We ran r²SCAN on Al at the Σ3 (112)[11̄0] symmetric tilt grain boundary of bcc W (most stable site, solute coverage of 1 atom per 0.74 nm²) and found that its shortest Al-W distance from the solute is 2.71 Å, its net Bader charge of the Al solute is 1.54 e and its Voronoi cell volume of the Al solute is 16.3 Å3.